Task: estimate the harmonic transition-state theory on r2SCAN+rVV10//rev-vdW-DF2 result for the reaction SiI3* → SiI2* + I* on Si-terminated Mo3Si(110) (remark: the same calculation in rev-vdW-DF2 missed its lab check on barriers).
Answer: log10 of the rate constant of the forward reaction in s⁻¹ at 200 °C 10.8, log10 of the rate constant of the forward reaction in s⁻¹ at 300 °C 11.2, log10 of the rate constant of the forward reaction in s⁻¹ at 400 °C 11.4 and log10 of the reverse rate constant in s⁻¹ at 300 °C, per site at unit coverages 10.3

Task: estimate the r2SCAN+rVV10 result for In adatom on a free-standing 1T-ZrS₂ monolayer containing a single top-layer S vacancy (adsorption site on approach from below) (remark: this method missed its lab check).
Answer: height relative to the layer mid-plane (negative below) -3.40 Å

Q: What does DFT (r2SCAN) give for the D023 Al3Zr(114) / 7.7 Cl atoms per nm² / D023 Al3Zr(114) junction (listed from the bottom up, close-packed rows parallel, the two leads twinned) (remark: this method missed its lab check; an idealized interface; the parted faces rebuild; a lower structure may exist)?
A: The smallest work of separation among the possible fracture planes is 0.34 J/m2.

Task: estimate the ωB97M-V//ωB97X-D3(BJ) result for the gas-phase dissociation ZrCl(OMe)3⁺ → Zr(OMe)3⁺ + Cl (remark: not checked against measurements).
Answer: E_diss at 0 K 1.62 eV

Q: What does DD-PBE0 on r2SCAN geometries give for Bi_i in amorphous SiO₂ (mean over the most stable site of each cell) (remark: not checked against measurements; a learned potential made the glass)?
A: The (3+/2+) charge transition level above the VBM is 2.97 eV, the (2+/+) charge transition level above the VBM is 4.08 eV, the (+/0) charge transition level above the VBM is 5.63 eV and the (0/-) charge transition level above the VBM is 8.42 eV.

Q: What does PBEsol ΔSCF on r2SCAN+rVV10 geometries give for an N atom (in H4NSi; bonded to 2 H and Si; accepting an H bond from O) of the adsorbed product of the step O-SiH2(NEt2)* + NH3 → O-SiH2(NH2)* + HNEt2 (earlier: SiH2(NEt2)2 binds at O-H and loses NEt2 as HNEt2) on SiO₂(101) (α-cristobalite, single SiOH: 4.9 nm⁻²) (adsorption density 0.61 nm⁻²) (remark: not checked against measurements; the product may have lower forms)?
A: The ΔEB(N 1s) relative to N bound to 3 H in NH₃(g) is -0.61 eV.

Q: What does DFT (r2SCAN) give for a Ge interstitial defect in dititanium nitride (P4₂/mnm) (remark: not checked against measurements; a lower, disordered structure isn't counted; it pushes an atom of N off its site)?
A: The impurity formation energy of Ge with μ_Ge = E_bulk(Ge) is 3.57 eV.

Task: estimate the rev-vdW-DF2 result for the band of the antisymmetric deformation of CH3 bonded to N (mixed with the antisymmetric deformation of CH3 bonded to C; scissor of CH2 bonded to C and N; 10 modes per cell) at the reacting site after the step Hf(NEtMe)4 → Hf(NEtMe)3* + NEtMe* on p(2×2) asymmetric-dimer phase of bare Si(100) (slab model with a cell area of 1.2 nm²) (remark: not checked against measurements; the product may have lower forms).
Answer: IIR per cell (E ⊥ surface) 11 km/mol

Task: estimate the DD-RSH-CAM result for an As interstitial defect in zincblende boron phosphide (remark: a lower state may be missing; not converged with the cell's size; this method missed its lab check).
Answer: (+/0) charge transition level above the VBM 0.67 eV, (+/0) charge transition level below the CBM 1.28 eV, (0/-) charge transition level above the VBM 1.22 eV and (0/-) charge transition level below the CBM 0.73 eV

Q: What does RPBE-D3//r2SCAN+rVV10 give for Ta(NtBu)(NEt2)3 adsorbed on bare InP(110) (adsorbed as the whole molecule, 0.51 per square nanometre) (remark: the same calculation in r2SCAN+rVV10 missed its lab check)?
A: The adsorption energy, negative when adsorption is favourable is -1.17 eV.

Q: What does r2SCAN-D4//ωB97X-D3(BJ) give for gas-phase CoH₂ fragmenting into CoH and atomic hydrogen (remark: not checked against measurements)?
A: The bond dissociation energy at 0 K is 2.26 eV.

Q: What does HSE06 on r2SCAN geometries give for an O atom (bonded to 2 Ga and 2 Zn; 3.82 Å from the defect) at interstitial H (charge -1; as H on metal; nearest metals Zn at 1.7 Å, Zn at 1.7 Å, Zn at 2.4 Å, Zn at 3.1 Å and In at 3.1 Å) in amorphous multicomponent oxide with In, Ga and Zn cations in a mole ratio of 1:3:2 (remark: such values missed their lab check; a learned potential made the glass; usually not the lowest form at this charge; the sign means little, as η is near 1)?
A: The ¹⁷O QCC (C_Q) is -2.27 MHz.